DFT results

According to PBEsol, a neutral Ba vacancy in BaSrAl2As2 in Pm (24-atom cell, from the pure elements) (remark: doubtful) has a ΔE_f of 2.6 eV. At the r²SCAN level, Mo3GeSi5 in #42 shows a near-Fermi-level density of states (DOS, window half-width ≈ 0.4 eV) of 0.103 states/eV per atom. According to PBE+D3(BJ), a sheet of α-tin monoxide (2-layer stack) has an ionization potential of 4.5 eV. Measurements on SnO (P4/nmm) find an ionisation energy of 4.65 eV (film, p-type, measured in air, photoelectron spectroscopy in air). At the HSE06@PBE level, a sheet of Ge2SSe in Pmc21 (1 layer) shows a conduction band minimum below the vacuum level of 3.1 eV. At the PBE level, SnGe4STe4(010) surface in #8 (6.3 Å thick film) shows an ionization potential of 4.9 eV. According to PBE, MgZnF4 in Cmmm has a conduction-band effective mass of 0.51 mₑ. According to PW91, Cu_Ta^0 in TaCu in #166 (calculated in a cell of 32 atoms) has a near-Fermi-level density of states (DOS, window half-width ≈ 0.4 eV) of 0.725 states/eV per atom. According to PET-OMat-S (machine-learned potential), TiNiGe2 in #31 has an atomic volume of 15 Å^3/atom. At the LDA level, the (11-20) surface of Mg2PCl in P-6m2 (6.7 Å film) shows an ionization potential of 5.2 eV. At the HSE03 level, a neutral Zn-on-Sn antisite (site 2 of 2) in Sn3ZnO4 in Pmm2 (32-atom cell) shows a theoretical max. energy gap near E_F of 1.295 eV and a theoretical energy of the lowest unoccupied state relative to the highest occupied state of 1.295 eV. At the HSE06@PBE level, CsInO2 in #194 shows a theoretical min. direct gap of 3.597 eV. At the PBE level, CoPtAl2(010) surface in #26 (5.2 Å thick film) shows a near-Fermi-level density of states (DOS, window half-width ≈ 0.2 eV) of 0.635 states/eV per atom. According to PET-OMAD-S (machine-learned potential), Al3NPSb in #8 has an E_f of -0.5 eV/atom. At the PBE level, As_C in a sheet of C (carbon) (1 in every 32 substituted) shows a lattice parameter a of 2.478 Å, a thickness d from the bottommost to the topmost atom of 1.645 Å, a mean distance between the dopant and its 3 nearest neighbours of 1.907 Å and a relative variation of the area per atom of 0.988 %. At the PBEsol level, Ge_N (site 3 of 4) in Ga3AlN4 in #156 (1 in every 16 substituted) shows a lattice parameter a of 3.201 Å, a c of 10.55 Å, a mean distance between the dopant and its 4 nearest neighbours of 2.241 Å and a relative change in volume per atom of 5.049 %. At the PBEsol level, the (11-20) surface of θ-TaN in P-6m2 (7.3 Å film) shows a γ_surf of 3.4 J m-2. At the LDA level, a (111) film of LiZn (about 11 Å thick, with gold in place of the outermost lithium) shows a near-Fermi-level density of states (DOS, window half-width ≈ 0.2 eV) of 0.309 states/eV per atom. According to PBE, Na6SiTe(11-20) surface in #187 (5.3 Å thick film) has a near-Fermi-level density of states (DOS, window half-width ≈ 0.2 eV) of 0.235 states/eV per atom. According to r²SCAN+D3(BJ), Ru_Ga (site 2 of 4) in In3Ga4AlP8 in #6 (1 in every 8 substituted) (remark: doubtful: it includes the strain energy of another functional's geometry) has a substitutional energy of 1.6 eV. At the PBEsol level, Mg_Zn^0 in MgZnO2 in #166 (calculated in a cell of 64 atoms) shows an average outward displacement of the defect's nearest neighbors of -0.019 Å and a maximum host-atom displacement of 0.020 Å. At the PBE level, the (110) face of AlN (aluminum nitride) in #216 (18.5 Å thick film) (remark: doubtful: it includes the strain energy of another functional's geometry) shows a γ_surf of 2.3 J m-2. At the rev-vdW-DF2 level, V_Te^0 in WMoS3Te in #156 (calculated in a cell of 24 atoms) shows an average outward displacement of the defect's nearest neighbors of -0.069 Å and a maximum host-atom displacement of 0.091 Å. According to PBEsol, the (10-10) surface of ZrTiN2 in R-3m (3.6 Å film) has a WF of 3.1 eV. According to PBE, a neutral Sc-on-Y antisite (site 2 of 2) in Y2ScAlO6 in R3 (40-atom cell) has a theoretical max. energy gap near E_F of 4.458 eV and a theoretical energy of the lowest unoccupied state relative to the highest occupied state of 4.458 eV. At the LDA level, V_Si^0 in Hf2Si (dihafnium silicide) in #140 (24-atom simulation cell, Si-rich chemical potentials) shows a ΔE_f of 3.9 eV. At the PBE+D3(BJ) level, a sheet of W2SSe3 in #11 (1L) shows an average nearest-neighbor distance ⟨d_NN⟩ of 2.474 Å, a thickness d from the bottommost to the topmost atom of 3.425 Å, a lattice parameter a of 3.254 Å and a lattice parameter b of 5.632 Å. According to PET-OMat-S+D3(BJ) (machine-learned potential), TaIrS4 in Pmn21 (remark: without LO-TO splitting) has a highest phonon wavenumber at q = 0 (without LO–TO splitting) of 415 cm-1. According to PBEsol, V_Ta^0 (site 1 of 2) in TiWTaC3 in #6 (calculated in a cell of 24 atoms) has a near-Fermi-level density of states (DOS, window half-width ≈ 0.4 eV) of 0.329 states/eV per atom. At the PBE level, the (11-20) face of HfSi (hafnium monosilicide) in #194 (3.7 Å thick film) shows a WF of 4.8 eV. According to r²SCAN0, the (010) surface of Na2LiRh3O6 in C2/m (14.1 Å film) (remark: doubtful: the step to a band edge, which was taken from another method's bands, may not hold here) has a theoretical min. direct gap of 2.245 eV. At the PBEsol level, In3GaN4(11-20) surface in #160 (3.4 Å thick film) shows a γ_surf of 1.2 J m-2. At the vdW-DF-C09 level, orthorhombic lanthanum tantalate(010) surface (7.5 Å thick film) (remark: doubtful: it includes the strain energy of another functional's geometry) shows a γ_surf of 1.0 J m-2.